First-principles data

Compound	Case	Method	Remark	Result
bare W(110)	(cyclopentadienyl)trimethoxohafnium adsorbed, 1.13 nm² cell, gas at 10 Pa	transition-state theory on r2SCAN+rVV10	-	common logarithm of the fraction of sites occupied by the intact molecule at equilibrium at 250 °C, disregarding reactions 0.0
pristine Ru(0001)	tetrakis(dimethylamido)hafnium adsorbed on a full inhibitor layer of 1,2,4-triazole (bound by triazole → C2H3N3*; 3.8 per nm²), 1.57 nm² slab cell, gas phase at 10 Pa	transition-state theory on r2SCAN+rVV10	not checked against measurements; with estimated vibrations	common logarithm of the fraction of sites occupied by the intact molecule at equilibrium at 250 °C, disregarding reactions -7.1
methylated amorphous SiO2 (a model of SiOCH), with 2.8 Si-CH3 and 1.4 OH per nm²	(2,4-dimethylpentadienyl)(ethylcyclopentadienyl)ruthenium adsorbed, 1.45 nm² cell, gas at 10 Pa	transition-state theory on rev-vdW-DF2//r2SCAN+rVV10	not checked against measurements; one patch of a glass that a learned potential made; the slab may have a lower form	common logarithm of the fraction of sites occupied by the intact molecule at equilibrium at 250 °C, disregarding reactions -7.3
amorphous Si3N4 surface with 4.3 NH2 nm⁻² and 4.3 NH nm⁻²	HfCl4 adsorbed on a full inhibitor layer of pivalic acid (bound by tBuCOOH + NH2* → C5H9O2* + NH3; 3.4 per nm²), 1.16 nm² slab cell, gas phase at 10 Pa	transition-state theory on HSE06-D3(BJ)//r2SCAN+rVV10	not checked against measurements; one patch of a glass that a learned potential made; the slab has a lower form; with estimated vibrations	common logarithm of the fraction of sites occupied by the intact molecule at equilibrium at 250 °C, disregarding reactions -9.1
amorphous HfO2 with 6.7 OH/nm²	MoO2Br2 adsorbed, 1.19 nm² slab cell, gas phase at 10 Pa	transition-state theory on HSE06-D3(BJ)//r2SCAN+rVV10	not checked against measurements; one patch of a glass that a learned potential made	common logarithm of the fraction of sites occupied by the intact molecule at equilibrium at 250 °C, disregarding reactions 0.0
pristine Mo(110)	MoCl5 adsorbed on a full inhibitor layer of butyl(dimethylamino)dimethylsilane (bound by SiMe2(nBu)(NMe2) → SiC8H20N* + ½ H2; 2.0 per nm²), 1.54 nm² slab cell, gas phase at 10 Pa	transition-state theory on optB88-vdW//r2SCAN+rVV10	not checked against measurements; the adsorbed precursor is ionized, so this holds only at about one per cell; with estimated vibrations	common logarithm of the fraction of sites occupied by the intact molecule at equilibrium at 400 °C, disregarding reactions 0.0
amorphous Al2O3 with 7.2 OH/nm²	MoF6 adsorbed on a full inhibitor layer of acetic acid (bound by AcOH + OH* → C2H3O2* + H2O; 5.4 per nm²), less one molecule per cell,, 1.11 nm² slab cell, gas phase at 10 Pa	transition-state theory on r2SCAN+rVV10	not checked against measurements; one patch of a glass that a learned potential made; the reference layer relaxed to a lower form; the slab has a lower form; with estimated vibrations	common logarithm of the fraction of sites occupied by the intact molecule at equilibrium at 400 °C, disregarding reactions -8.0
bare TiN(100)	tetrakis(ethylmethylamido)hafnium adsorbed, 1.16 nm² cell, gas at 10 Pa	transition-state theory on optB88-vdW//r2SCAN+rVV10	not checked against measurements; crowded by its periodic images	common logarithm of the fraction of sites occupied by the intact molecule at equilibrium at 250 °C, disregarding reactions 0.0